DFT results

| crystal | space group | theory | magnitude of CQ(Ir) [MHz] | highest pure quadrupole resonance frequency of iridium [MHz] |
|---|---|---|---|---|
| Ir1 La1 Pd1 Sn2 | P4/nmm | r²SCAN | 102 | 51.1 |